Relaxed structures from a DFT study of Ge on Zr's site next to Ge on Zr's site in ZrO2 (P21/c)

They can include metastable forms and reference structures, such as a clean host or a free molecule. Learned potentials proposed many of the starting structures, and made any amorphous part.

A periodic cell (Ge2O96Zr46, charge +1, net moment 1 μB), relaxed in HSE06:
144
Lattice="-4.2653 -10.3944 -5.2491 4.2653 -10.3944 5.2491 -11.1837 5.1972 5.2491" pbc="T T T"
O -3.909 -11.281 -4.762
Ge -3.164 -10.144 -3.511
O -4.746 -9.152 -2.928
O -4.501 -6.554 -2.485
O -4.498 -11.77 -2.394
O -7.702 -9.434 -1.877
O -2.58 -4.268 -1.857
O -2.6 -14.709 -1.827
O -2.592 -9.535 -1.842
Zr -6.036 -10.632 -1.513
Zr -6.04 -5.406 -1.507
Zr -3.798 -13.231 -1.075
Zr -8.945 -8.014 -1.092
Zr -3.785 -8 -1.113
O -2.093 -17.339 -0.796
O -7.266 -12.057 -0.751
O -2.081 -12.116 -0.762
O -12.409 -6.863 -0.753
O -7.257 -6.871 -0.763
O -2.1 -6.877 -0.792
O -5.353 -9.107 -0.185
O -0.212 -14.381 -0.114
O -5.371 -14.338 -0.111
O -10.536 -9.112 -0.117
O -0.244 -9.115 -0.133
O -10.545 -3.938 -0.116
O -5.322 -3.901 -0.142
O -0.199 -3.821 -0.133
O -10.069 -6.461 0.127
O -4.914 -6.444 0.132
O -4.931 -11.659 0.174
O -3.032 -13.915 0.814
O -8.178 -8.722 0.776
O -3.031 -8.695 0.767
O -13.532 -3.608 0.8
O -8.187 -3.508 0.779
O -2.985 -3.429 0.755
Zr -1.375 -18.004 1.111
Zr -6.496 -12.776 1.114
Zr -1.343 -12.79 1.12
Zr -11.647 -7.56 1.109
Zr -6.485 -7.566 1.103
Zr -1.345 -7.549 1.096
Zr -11.704 -2.416 1.102
Zr -6.487 -2.369 1.094
Zr -1.289 -2.272 1.149
Zr -4.25 -15.388 1.531
Zr 0.883 -15.407 1.523
Zr -9.407 -10.179 1.527
Zr -4.242 -10.168 1.525
Zr 0.855 -10.145 1.487
Zr -9.4 -4.973 1.519
Zr -4.219 -4.93 1.506
Zr 0.898 -4.947 1.529
Zr -4.256 0.226 1.531
O -2.541 -16.534 1.849
O -2.536 -11.298 1.846
O -2.544 -6.082 1.831
O -7.704 -0.896 1.837
O -7.724 -11.333 1.875
O -12.863 -6.056 1.888
O -7.709 -6.112 1.852
O -2.571 -0.917 1.882
O -5.816 -14.27 2.506
O -0.647 -14.266 2.51
O -10.97 -9.061 2.505
O -5.817 -9.07 2.485
O -0.657 -9.052 2.498
O -10.987 -3.867 2.497
O -5.808 -3.857 2.473
O -0.662 -3.858 2.497
O -5.815 1.334 2.507
O -5.37 -16.925 2.742
O -0.215 -6.53 2.744
O -10.538 -1.325 2.738
O -5.369 -1.321 2.743
O -10.523 -11.733 2.752
O -5.377 -11.734 2.775
O -0.198 -11.724 2.752
O -10.528 -6.539 2.751
O -5.368 -6.521 2.764
O -8.614 -14.673 3.367
O -3.481 -14.695 3.412
O -8.641 -9.509 3.418
O -3.476 -9.479 3.397
O 1.678 -9.535 3.361
O -8.649 -4.292 3.402
O -3.461 -4.258 3.374
O -8.644 0.943 3.399
Zr -6.929 -15.817 3.718
Zr -6.966 -10.661 3.743
Zr -12.083 -10.643 3.72
Zr -1.785 -10.618 3.73
Zr -6.943 -5.423 3.724
Zr -1.778 -5.412 3.721
Zr -12.068 -0.184 3.726
Zr -6.934 -0.203 3.718
Zr -12.04 -5.446 3.762
Zr -9.897 -13.319 4.1
Zr 0.519 -13.175 4.146
Zr -4.7 -8.025 4.145
Zr 0.462 -8.031 4.14
Zr -9.842 -2.801 4.129
Zr -4.689 -2.815 4.135
Zr -9.81 2.413 4.138
Zr -4.697 -13.222 4.155
Zr -9.84 -8.042 4.152
O 2.348 -11.982 4.449
O -8.153 -1.676 4.435
O -8.2 -12.162 4.494
O -2.998 -12.083 4.47
O -8.154 -6.896 4.482
O -3.007 -6.869 4.473
O -6.271 -9.147 5.117
O -1.116 -9.13 5.122
O -6.254 -3.932 5.075
O -10.986 -11.77 5.382
O -5.863 -11.69 5.39
O -0.64 -11.653 5.365
O -10.941 -6.476 5.381
O -5.832 -6.484 5.433
O -0.649 -6.478 5.366
O -5.814 -1.253 5.36
O -10.973 -1.21 5.363
O -9.085 -8.714 6.041
O -3.928 -8.72 6.012
O 1.225 -8.728 6.001
O -9.104 -3.475 6.011
O -3.919 -3.534 6
O -9.092 1.748 6.044
Zr -2.24 -7.577 6.341
Zr -7.387 -2.36 6.324
Zr -7.4 -7.59 6.362
Zr -5.145 -10.185 6.755
Zr -5.149 -4.959 6.762
O -8.605 -11.322 7.105
O -3.483 -6.157 7.126
O -8.593 -6.056 7.091
O -8.585 -0.882 7.075
O -6.688 -3.821 7.643
O -6.684 -9.037 7.734
O -6.439 -6.439 8.177
Ge -8.021 -5.446 8.76
O -7.275 -4.31 10.011

A periodic cell (Ge2O96Zr46), relaxed in HSE06:
144
Lattice="-4.2653 -10.3944 -5.2491 4.2653 -10.3944 5.2491 -11.1837 5.1972 5.2491" pbc="T T T"
Zr -3.411 -10.205 -3.805
O -4.946 -8.731 -3.047
O -4.531 -11.631 -2.431
O -4.321 -6.299 -2.266
O -7.752 -9.463 -1.867
O -2.684 -9.489 -1.896
O -2.523 -4.205 -1.887
O -2.598 -14.69 -1.84
Zr -6.113 -10.627 -1.488
Zr -6.001 -5.419 -1.477
Zr -3.799 -7.958 -1.161
Zr -3.814 -13.2 -1.095
Zr -8.952 -8.006 -1.093
O -2.115 -12.09 -0.786
O -12.411 -6.885 -0.772
O -7.261 -6.871 -0.756
O -2.08 -6.882 -0.779
O -2.133 -17.323 -0.716
O -7.279 -12.068 -0.748
O -5.354 -9.119 -0.207
O -0.25 -9.136 -0.154
O -0.202 -14.419 -0.113
O -5.36 -14.341 -0.116
O -10.51 -9.13 -0.126
O -0.221 -3.98 -0.12
O -10.525 -3.941 -0.145
O -5.32 -3.905 -0.137
O -10.071 -6.471 0.122
O -4.939 -11.677 0.161
O -4.945 -6.459 0.201
O 0.029 -17.085 0.296
O -13.386 -3.552 0.714
O -8.165 -3.54 0.745
O -2.995 -3.476 0.72
O -3.014 -13.934 0.76
O -8.172 -8.739 0.764
O -3.038 -8.694 0.754
Ge -1.542 -17.951 1.014
Zr -6.495 -12.794 1.124
Zr -1.338 -12.775 1.107
Zr -11.647 -7.584 1.103
Zr -6.498 -7.572 1.116
Zr -1.346 -7.567 1.087
Zr -11.685 -2.387 1.063
Zr -6.48 -2.376 1.089
Zr -1.298 -2.341 1.116
Zr -4.208 -15.404 1.512
Zr -9.405 -10.177 1.537
Zr -4.235 -10.159 1.498
Zr 0.871 -10.168 1.478
Zr -9.409 -4.98 1.519
Zr 0.907 -4.977 1.518
Zr -4.224 -4.94 1.511
Zr -4.231 0.229 1.523
Zr 0.858 -15.428 1.565
O -2.415 -16.599 1.849
O -2.543 -11.31 1.84
O -12.841 -6.09 1.834
O -2.538 -6.084 1.838
O -7.702 -0.92 1.831
O -7.719 -11.336 1.863
O -7.721 -6.131 1.866
O -2.563 -0.902 1.862
O -5.786 -14.291 2.481
O -0.646 -14.199 2.511
O -10.97 -9.068 2.512
O -5.8 -9.076 2.476
O -0.637 -9.06 2.484
O -10.988 -3.859 2.476
O -5.808 -3.859 2.481
O -0.64 -3.825 2.512
O -5.816 1.338 2.487
O -5.357 -16.922 2.739
O -0.197 -11.692 2.746
O -10.524 -1.321 2.733
O -5.36 -1.32 2.746
O -10.539 -11.711 2.823
O -5.374 -11.749 2.761
O -10.526 -6.529 2.755
O -5.378 -6.524 2.794
O -0.22 -6.529 2.756
O -8.61 -14.658 3.355
O -3.446 -14.704 3.351
O -8.612 -9.467 3.391
O -3.46 -9.472 3.38
O 1.728 -9.502 3.369
O -8.635 -4.277 3.375
O -3.454 -4.247 3.372
O -8.626 0.921 3.38
Zr -6.942 -15.828 3.715
Zr -6.952 -10.65 3.734
Zr -1.783 -10.622 3.723
Zr -12.127 -5.411 3.688
Zr -6.953 -5.431 3.734
Zr -1.782 -5.415 3.727
Zr -12.069 -0.215 3.718
Zr -6.95 -0.202 3.717
Zr -12.116 -10.644 3.754
Zr -9.918 -13.31 4.122
Zr -4.678 -13.242 4.132
Zr 0.53 -13.17 4.122
Zr 0.458 -8.038 4.118
Zr -9.853 -2.813 4.125
Zr -4.71 -2.824 4.142
Zr -9.845 -8.035 4.155
Zr -4.697 -8.029 4.15
Zr -9.876 2.41 4.186
O 2.309 -11.954 4.446
O -8.212 -12.084 4.473
O -2.987 -12.091 4.457
O -8.169 -6.873 4.5
O -2.999 -6.869 4.474
O -8.155 -1.679 4.454
O -11.381 -14.764 4.839
O -6.261 -9.143 5.12
O -1.063 -9.131 5.113
O -6.257 -3.944 5.086
O -5.832 -11.686 5.367
O -0.644 -11.651 5.366
O -10.97 -6.485 5.37
O -5.831 -6.494 5.441
O -0.643 -6.481 5.372
O -10.941 -1.288 5.376
O -5.822 -1.274 5.393
O -10.767 3.666 5.633
O -9.09 -8.707 6.031
O -3.899 -8.734 5.996
O 1.276 -8.673 6.016
O -9.088 -3.516 5.986
O -3.918 -3.545 5.997
O -9.004 1.599 6.006
Zr -2.232 -7.573 6.349
Zr -7.401 -2.372 6.338
Zr -7.417 -7.589 6.38
Zr -5.131 -10.176 6.77
Zr -5.16 -4.969 6.772
O -8.602 -11.319 7.09
O -3.474 -6.154 7.117
O -8.589 -6.055 7.12
O -8.62 -0.96 7.143
O -6.675 -9.026 7.745
O -6.7 -3.823 7.657
O -6.423 -6.426 8.155
Ge -7.969 -5.416 8.806

A periodic cell (Ge2O96Zr46, charge -2), relaxed in HSE06:
144
Lattice="-4.2653 -10.3944 -5.2491 4.2653 -10.3944 5.2491 -11.1837 5.1972 5.2491" pbc="T T T"
Zr -3.401 -10.224 -3.732
O -4.835 -9.228 -2.561
O -4.512 -11.781 -2.422
O -4.346 -6.396 -2.346
O -2.492 -9.427 -1.873
O -2.537 -4.225 -1.867
O -2.585 -14.669 -1.848
O -7.77 -9.507 -1.819
Zr -6.024 -10.584 -1.496
Zr -6.009 -5.428 -1.531
Zr -3.799 -13.231 -1.088
Zr -8.942 -8.009 -1.1
Zr -3.815 -8.03 -1.131
O -2.148 -17.242 -0.799
O -7.255 -12.118 -0.779
O -2.111 -12.07 -0.772
O -12.408 -6.892 -0.774
O -7.246 -6.891 -0.775
O -2.081 -6.883 -0.78
O -5.38 -14.326 -0.121
O -0.272 -14.279 -0.122
O -10.51 -9.129 -0.131
O -5.4 -9.106 -0.053
O -0.225 -9.123 -0.129
O -0.221 -3.99 -0.112
O -10.533 -3.947 -0.125
O -5.333 -3.906 -0.149
O -10.069 -6.465 0.118
O -4.933 -11.645 0.161
O -4.942 -6.454 0.178
O -3.013 -3.472 0.735
O -3.053 -13.873 0.807
O -8.201 -8.682 0.799
O -3.034 -8.71 0.769
O -13.443 -3.494 0.76
O -8.188 -3.504 0.782
Ge -1.607 -17.956 1.006
Zr -6.498 -12.779 1.098
Zr -1.334 -12.767 1.102
Zr -11.639 -7.585 1.096
Zr -6.489 -7.573 1.124
Zr -1.346 -7.568 1.082
Zr -11.695 -2.395 1.072
Zr -6.48 -2.378 1.081
Zr -1.294 -2.357 1.134
Zr -4.236 -15.377 1.538
Zr 0.849 -15.436 1.503
Zr -9.398 -10.184 1.515
Zr -4.26 -10.161 1.543
Zr 0.882 -10.153 1.5
Zr -9.403 -4.98 1.521
Zr 0.917 -4.986 1.528
Zr -4.237 -4.95 1.5
Zr -4.246 0.212 1.531
O -7.686 -11.284 1.827
O -2.541 -11.278 1.846
O -12.821 -6.103 1.849
O -2.556 -6.098 1.832
O -7.694 -0.899 1.82
O -2.532 -0.873 1.84
O -2.547 -16.465 1.851
O -7.703 -6.095 1.855
O -5.825 -14.263 2.503
O -0.653 -14.223 2.504
O -10.956 -9.07 2.503
O -5.829 -9.056 2.54
O -0.631 -9.059 2.496
O -10.957 -3.856 2.481
O -5.815 -3.864 2.475
O -0.665 -3.892 2.507
O -5.826 1.334 2.494
O -5.377 -16.924 2.739
O -10.501 -11.748 2.665
O -0.192 -11.704 2.745
O -10.493 -6.539 2.748
O -0.235 -6.537 2.741
O -10.523 -1.323 2.745
O -5.368 -1.338 2.725
O -5.368 -11.731 2.766
O -5.376 -6.522 2.79
O -8.629 -14.672 3.379
O -3.485 -14.681 3.417
O -8.639 -9.503 3.418
O -3.488 -9.475 3.411
O 1.728 -9.507 3.416
O -8.638 -4.293 3.405
O -3.476 -4.278 3.378
O -8.639 0.907 3.401
Zr -6.953 -15.818 3.714
Zr -12.041 -10.627 3.72
Zr -6.958 -10.645 3.744
Zr -1.787 -10.616 3.725
Zr -12.085 -5.412 3.712
Zr -6.947 -5.42 3.736
Zr -1.786 -5.415 3.718
Zr -12.086 -0.222 3.723
Zr -6.943 -0.2 3.705
Zr -9.939 -13.27 4.141
Zr -4.7 -13.225 4.15
Zr 0.532 -13.183 4.117
Zr 0.46 -8.017 4.135
Zr -9.848 -2.808 4.137
Zr -4.685 -2.813 4.137
Zr -9.847 -8.027 4.16
Zr -4.714 -8.021 4.174
Zr -9.884 2.41 4.202
O -8.124 -12.167 4.419
O 2.329 -11.975 4.439
O -8.141 -1.692 4.435
O -2.992 -12.087 4.461
O -8.152 -6.885 4.494
O -3.019 -6.872 4.472
O -11.331 -14.805 4.856
O -1.171 -9.128 5.091
O -6.254 -3.939 5.094
O -10.776 -11.53 5.184
O -6.284 -9.143 5.151
O -5.799 -1.258 5.332
O -5.827 -11.673 5.386
O -0.639 -11.649 5.357
O -5.836 -6.484 5.447
O -0.675 -6.455 5.357
O -10.942 -6.448 5.378
O -10.934 -1.29 5.378
O -10.76 3.651 5.655
O -9.104 -8.685 6.045
O -3.934 -8.706 6.029
O 1.054 -8.616 6.045
O -9.081 -3.5 6.012
O -3.938 -3.52 6.024
O -8.999 1.605 6.01
Zr -2.228 -7.578 6.338
Zr -7.372 -2.369 6.321
Zr -7.415 -7.586 6.391
Zr -5.143 -10.174 6.787
Zr -5.164 -4.962 6.796
O -8.569 -11.283 7.063
O -3.475 -6.136 7.109
O -8.575 -6.04 7.129
O -8.589 -0.935 7.102
O -6.733 -3.839 7.68
O -6.685 -9.02 7.761
O -6.407 -6.438 8.152
Ge -7.948 -5.408 8.823

A periodic cell (Ge2O96Zr46, charge +1, net moment 1 μB), relaxed in DD-r2SCAN (20.6% exact exchange):
144
Lattice="-4.2734 -10.3983 -5.2344 4.2734 -10.3983 5.2344 -11.1317 5.1992 5.2344" pbc="T T T"
O -3.897 -11.285 -4.771
Ge -3.182 -10.175 -3.483
O -4.752 -9.163 -2.912
O -4.489 -6.561 -2.484
O -4.451 -11.749 -2.41
O -7.697 -9.456 -1.854
O -2.617 -14.74 -1.799
O -2.61 -9.563 -1.819
O -2.592 -4.288 -1.833
Zr -6.016 -10.627 -1.514
Zr -6.025 -5.403 -1.502
Zr -3.79 -13.226 -1.074
Zr -8.926 -8.012 -1.087
Zr -3.776 -8 -1.11
O -2.067 -17.373 -0.814
O -7.231 -12.081 -0.768
O -2.059 -12.143 -0.777
O -12.361 -6.885 -0.765
O -7.224 -6.893 -0.777
O -2.079 -6.903 -0.809
O -5.344 -9.111 -0.176
O -0.22 -14.388 -0.107
O -5.362 -14.344 -0.106
O -10.514 -9.118 -0.11
O -0.252 -9.12 -0.125
O -10.524 -3.943 -0.11
O -5.31 -3.901 -0.134
O -0.207 -3.826 -0.129
O -10.032 -6.462 0.122
O -4.89 -6.443 0.125
O -4.906 -11.663 0.159
O -3.035 -13.897 0.828
O -8.166 -8.707 0.794
O -3.035 -8.677 0.786
O -13.512 -3.613 0.825
O -8.175 -3.49 0.795
O -2.978 -3.408 0.764
Zr -1.36 -18.024 1.106
Zr -6.472 -12.788 1.109
Zr -1.331 -12.801 1.117
Zr -11.61 -7.567 1.109
Zr -6.459 -7.574 1.1
Zr -1.334 -7.557 1.095
Zr -11.674 -2.428 1.1
Zr -6.463 -2.375 1.092
Zr -1.27 -2.267 1.132
Zr -4.229 -15.4 1.526
Zr 0.884 -15.418 1.519
Zr -9.376 -10.191 1.525
Zr -4.226 -10.178 1.522
Zr 0.858 -10.155 1.484
Zr -9.368 -4.981 1.516
Zr 0.9 -4.952 1.526
Zr -4.2 -4.934 1.501
Zr -4.238 0.22 1.528
O -2.509 -16.524 1.825
O -2.505 -11.281 1.823
O -7.664 -6.095 1.83
O -2.51 -6.059 1.805
O -7.661 -0.876 1.816
O -7.681 -11.321 1.855
O -12.812 -6.046 1.873
O -2.536 -0.9 1.863
O -5.795 -14.275 2.504
O -0.64 -14.269 2.51
O -10.937 -9.067 2.505
O -5.801 -9.074 2.486
O -0.652 -9.054 2.499
O -10.954 -3.869 2.498
O -5.79 -3.857 2.477
O -0.654 -3.841 2.497
O -5.793 1.336 2.506
O -5.339 -16.933 2.73
O -10.478 -11.756 2.739
O -0.178 -11.728 2.738
O -10.481 -6.544 2.737
O -5.332 -6.523 2.749
O -0.195 -6.531 2.731
O -10.492 -1.328 2.726
O -5.337 -1.322 2.731
O -5.343 -11.74 2.759
O -8.596 -14.697 3.372
O -3.471 -14.721 3.42
O 1.68 -9.551 3.362
O -8.622 -9.538 3.43
O -3.468 -9.503 3.405
O -8.627 -4.316 3.413
O -3.452 -4.276 3.38
O -8.624 0.927 3.411
Zr -6.894 -15.817 3.707
Zr -6.932 -10.663 3.735
Zr -12.032 -10.645 3.71
Zr -1.764 -10.617 3.72
Zr -6.907 -5.419 3.713
Zr -1.757 -5.406 3.711
Zr -12.017 -0.179 3.716
Zr -6.903 -0.197 3.71
Zr -11.99 -5.443 3.751
Zr -9.863 -13.33 4.104
Zr -4.67 -13.223 4.144
Zr 0.542 -13.169 4.135
Zr -9.798 -8.04 4.141
Zr -4.673 -8.023 4.135
Zr 0.477 -8.03 4.127
Zr -9.801 -2.796 4.118
Zr -4.661 -2.809 4.127
Zr -9.773 2.427 4.129
O -2.957 -12.107 4.441
O 2.38 -11.984 4.41
O -2.966 -6.89 4.442
O -8.097 -1.7 4.407
O -8.154 -12.189 4.472
O -8.097 -6.921 4.45
O 3.896 -9.511 4.772
O -6.243 -9.154 5.11
O -1.1 -9.135 5.114
O -6.226 -3.934 5.077
O -0.609 -11.654 5.345
O -0.618 -6.479 5.346
O -5.771 -1.253 5.342
O -10.912 -1.209 5.343
O -10.925 -11.771 5.364
O -5.822 -11.696 5.369
O -10.88 -6.477 5.36
O -5.788 -6.486 5.412
O -9.054 -8.694 6.044
O -3.908 -8.704 6.013
O 1.229 -8.712 6.001
O -9.074 -3.454 6.012
O -3.901 -3.517 6.004
O -9.065 1.776 6.05
Zr -7.356 -7.597 6.346
Zr -2.206 -7.586 6.323
Zr -7.343 -2.371 6.31
Zr -5.107 -10.194 6.738
Zr -5.116 -4.97 6.749
O -8.516 -0.857 7.035
O -8.541 -11.309 7.069
O -3.435 -6.141 7.09
O -8.522 -6.034 7.055
O -6.682 -3.848 7.645
O -6.643 -9.036 7.719
O -6.38 -6.434 8.148
Ge -7.951 -5.422 8.719

A periodic cell (Ge2O96Zr46), relaxed in DD-r2SCAN (20.6% exact exchange):
144
Lattice="-4.2734 -10.3983 -5.2344 4.2734 -10.3983 5.2344 -11.1317 5.1992 5.2344" pbc="T T T"
Zr -3.423 -10.21 -3.786
O -4.958 -8.724 -3.026
O -4.523 -11.633 -2.424
O -4.313 -6.297 -2.258
O -2.702 -9.505 -1.868
O -2.533 -4.213 -1.863
O -2.615 -14.712 -1.811
O -7.753 -9.478 -1.84
Zr -6.1 -10.62 -1.48
Zr -5.989 -5.411 -1.467
Zr -3.799 -7.951 -1.15
Zr -3.812 -13.196 -1.086
Zr -8.934 -7.999 -1.084
O -7.25 -12.083 -0.755
O -2.1 -12.111 -0.794
O -12.367 -6.901 -0.779
O -7.233 -6.884 -0.761
O -2.067 -6.897 -0.786
O -2.114 -17.346 -0.715
O -5.351 -9.119 -0.192
O -0.212 -14.422 -0.101
O -5.354 -14.344 -0.105
O -10.488 -9.131 -0.114
O -0.26 -9.136 -0.141
O -0.23 -3.976 -0.11
O -10.505 -3.939 -0.133
O -5.312 -3.903 -0.124
O -10.039 -6.467 0.123
O -4.919 -11.676 0.16
O -4.925 -6.457 0.201
O 0.031 -17.093 0.305
O -13.359 -3.534 0.736
O -2.996 -3.456 0.736
O -3.017 -13.92 0.779
O -8.162 -8.72 0.784
O -3.043 -8.676 0.775
O -8.152 -3.522 0.763
Ge -1.537 -17.957 1.017
Zr -6.474 -12.801 1.126
Zr -1.329 -12.782 1.11
Zr -11.612 -7.588 1.106
Zr -6.475 -7.576 1.119
Zr -1.34 -7.572 1.09
Zr -11.649 -2.389 1.066
Zr -6.456 -2.378 1.092
Zr -1.29 -2.338 1.114
Zr -4.191 -15.412 1.514
Zr -9.376 -10.182 1.539
Zr -4.222 -10.166 1.502
Zr 0.872 -10.172 1.481
Zr -9.38 -4.983 1.521
Zr 0.905 -4.98 1.52
Zr -4.209 -4.943 1.515
Zr -4.215 0.231 1.524
Zr 0.859 -15.433 1.565
O -2.39 -16.594 1.835
O -7.679 -11.318 1.849
O -2.517 -11.293 1.825
O -12.789 -6.072 1.821
O -2.511 -6.063 1.822
O -7.661 -0.9 1.816
O -2.537 -0.88 1.849
O -7.681 -6.112 1.854
O -5.768 -14.291 2.486
O -0.643 -14.2 2.516
O -10.941 -9.07 2.518
O -5.785 -9.074 2.483
O -0.635 -9.06 2.49
O -10.956 -3.856 2.482
O -5.792 -3.855 2.49
O -0.637 -3.82 2.514
O -5.799 1.345 2.491
O -5.328 -16.925 2.732
O -0.18 -11.694 2.739
O -10.482 -6.529 2.748
O -0.204 -6.531 2.749
O -10.479 -1.319 2.725
O -5.328 -1.318 2.74
O -10.495 -11.721 2.816
O -5.342 -11.749 2.753
O -5.345 -6.522 2.786
O -8.591 -14.673 3.368
O -3.435 -14.72 3.36
O -8.591 -9.484 3.404
O -3.453 -9.489 3.393
O 1.729 -9.513 3.378
O -8.612 -4.291 3.388
O -3.446 -4.26 3.384
O -8.603 0.907 3.389
Zr -6.911 -15.823 3.711
Zr -6.919 -10.645 3.729
Zr -1.764 -10.617 3.719
Zr -12.082 -5.404 3.685
Zr -6.919 -5.422 3.73
Zr -1.762 -5.407 3.721
Zr -12.021 -0.205 3.714
Zr -6.916 -0.194 3.713
Zr -12.07 -10.641 3.751
Zr -9.885 -13.306 4.128
Zr -4.651 -13.237 4.127
Zr 0.547 -13.16 4.117
Zr -9.806 -8.027 4.149
Zr -4.672 -8.022 4.146
Zr 0.473 -8.035 4.113
Zr -9.813 -2.805 4.119
Zr -4.684 -2.815 4.14
Zr -9.833 2.419 4.177
O -2.949 -12.108 4.435
O 2.335 -11.955 4.419
O -8.104 -1.693 4.435
O -8.166 -12.099 4.454
O -8.118 -6.888 4.479
O -2.961 -6.884 4.451
O -11.343 -14.771 4.845
O -6.234 -9.144 5.118
O -1.048 -9.13 5.111
O -6.231 -3.943 5.092
O -5.79 -11.686 5.351
O -0.616 -11.648 5.352
O -10.915 -6.481 5.355
O -5.788 -6.491 5.427
O -0.613 -6.477 5.357
O -10.886 -1.281 5.361
O -5.781 -1.27 5.381
O -10.707 3.672 5.618
O -9.059 -8.685 6.036
O -3.879 -8.716 5.999
O 1.287 -8.657 6.02
O -9.056 -3.496 5.989
O -3.901 -3.525 6.005
O -8.965 1.614 6.008
Zr -2.201 -7.576 6.336
Zr -7.359 -2.377 6.329
Zr -7.374 -7.591 6.37
Zr -5.093 -10.181 6.756
Zr -5.128 -4.974 6.767
O -8.539 -11.299 7.061
O -3.429 -6.134 7.089
O -8.522 -6.033 7.094
O -8.56 -0.944 7.119
O -6.634 -9.024 7.734
O -6.687 -3.836 7.663
O -6.368 -6.42 8.136
Ge -7.906 -5.396 8.777

A periodic cell (Ge2O96Zr46, charge -2), relaxed in DD-r2SCAN (20.6% exact exchange):
144
Lattice="-4.2734 -10.3983 -5.2344 4.2734 -10.3983 5.2344 -11.1317 5.1992 5.2344" pbc="T T T"
Zr -3.413 -10.23 -3.719
O -4.836 -9.229 -2.543
O -4.504 -11.781 -2.418
O -4.333 -6.393 -2.34
O -2.599 -14.691 -1.823
O -7.772 -9.529 -1.794
O -2.503 -9.444 -1.849
O -2.545 -4.234 -1.844
Zr -6.015 -10.581 -1.487
Zr -5.994 -5.423 -1.524
Zr -3.796 -13.226 -1.081
Zr -8.923 -8.003 -1.096
Zr -3.812 -8.026 -1.127
O -2.131 -17.263 -0.797
O -7.223 -12.143 -0.792
O -2.096 -12.09 -0.783
O -12.362 -6.912 -0.788
O -7.214 -6.912 -0.789
O -2.066 -6.901 -0.791
O -5.373 -14.331 -0.111
O -0.279 -14.28 -0.116
O -10.487 -9.132 -0.125
O -0.232 -9.125 -0.121
O -0.229 -3.989 -0.103
O -10.511 -3.948 -0.118
O -5.323 -3.908 -0.14
O -5.393 -9.111 -0.043
O -10.034 -6.463 0.113
O -4.912 -11.647 0.158
O -4.921 -6.454 0.175
O -3.014 -3.45 0.75
O -3.057 -13.857 0.825
O -8.192 -8.662 0.816
O -3.038 -8.691 0.787
O -13.417 -3.475 0.778
O -8.176 -3.485 0.797
Ge -1.617 -17.957 1.001
Zr -6.477 -12.788 1.099
Zr -1.326 -12.773 1.102
Zr -11.601 -7.59 1.094
Zr -6.466 -7.579 1.124
Zr -1.338 -7.574 1.081
Zr -11.659 -2.398 1.071
Zr -6.455 -2.382 1.08
Zr -1.284 -2.355 1.129
Zr -4.22 -15.386 1.533
Zr 0.853 -15.44 1.501
Zr -9.366 -10.191 1.511
Zr -4.246 -10.168 1.542
Zr 0.884 -10.159 1.499
Zr -9.372 -4.984 1.518
Zr -4.221 -4.955 1.499
Zr 0.917 -4.989 1.526
Zr -4.227 0.212 1.528
O -2.514 -16.454 1.823
O -7.642 -11.266 1.806
O -2.513 -11.26 1.826
O -12.765 -6.086 1.829
O -7.659 -6.075 1.835
O -2.526 -6.076 1.812
O -7.651 -0.879 1.799
O -2.504 -0.849 1.82
O -5.805 -14.265 2.503
O -0.647 -14.221 2.507
O -10.922 -9.073 2.501
O -5.811 -9.055 2.543
O -0.627 -9.059 2.497
O -10.923 -3.854 2.481
O -5.798 -3.861 2.479
O -0.659 -3.886 2.507
O -5.808 1.339 2.493
O -5.346 -16.929 2.727
O -10.457 -11.762 2.655
O -0.174 -11.706 2.734
O -10.446 -6.543 2.736
O -0.217 -6.54 2.731
O -10.476 -1.324 2.734
O -5.335 -1.337 2.713
O -5.337 -11.736 2.755
O -5.342 -6.522 2.778
O -8.609 -14.689 3.387
O -3.476 -14.708 3.424
O -8.616 -9.523 3.426
O -3.48 -9.497 3.423
O 1.73 -9.52 3.424
O -8.615 -4.313 3.415
O -3.469 -4.297 3.389
O -8.614 0.888 3.408
Zr -6.921 -15.815 3.706
Zr -11.991 -10.622 3.712
Zr -6.926 -10.644 3.737
Zr -1.768 -10.613 3.716
Zr -12.035 -5.407 3.703
Zr -6.911 -5.414 3.728
Zr -1.766 -5.409 3.71
Zr -12.035 -0.214 3.716
Zr -6.908 -0.194 3.698
Zr -9.907 -13.271 4.144
Zr -4.671 -13.224 4.14
Zr 0.551 -13.174 4.109
Zr -9.805 -8.022 4.149
Zr 0.472 -8.014 4.124
Zr -9.806 -2.802 4.126
Zr -4.658 -2.807 4.13
Zr -4.688 -8.017 4.165
Zr -9.84 2.415 4.189
O -8.076 -12.187 4.395
O -2.951 -12.111 4.432
O 2.356 -11.979 4.407
O -2.979 -6.893 4.444
O -8.087 -1.711 4.411
O -8.096 -6.904 4.467
O -11.282 -14.826 4.851
O -6.254 -9.147 5.146
O -1.148 -9.131 5.084
O -6.225 -3.941 5.094
O -10.713 -11.519 5.165
O -0.609 -11.648 5.339
O -0.647 -6.451 5.337
O -5.757 -1.255 5.316
O -5.783 -11.676 5.367
O -5.791 -6.483 5.428
O -10.883 -6.446 5.359
O -10.876 -1.285 5.36
O -10.698 3.651 5.637
O -9.07 -8.663 6.046
O -3.913 -8.688 6.031
O -9.048 -3.481 6.012
O -3.922 -3.498 6.029
O -8.957 1.616 6.007
O 1.056 -8.583 6.054
Zr -2.197 -7.583 6.322
Zr -7.329 -2.376 6.308
Zr -7.369 -7.59 6.378
Zr -5.104 -10.182 6.768
Zr -5.13 -4.969 6.785
O -8.503 -11.263 7.03
O -3.426 -6.116 7.074
O -8.507 -6.019 7.099
O -8.528 -0.92 7.075
O -6.642 -9.021 7.747
O -6.718 -3.853 7.679
O -6.351 -6.436 8.126
Ge -7.884 -5.392 8.788
